DFT results

zinc-blende ZnS [F-43m], uniaxially strained by +1% along [111] by DFT (PBEsol) => static dielectric constant 9 [experiment: unstrained ZnS (cubic, F-43m): static permittivity = 8 (298 K)]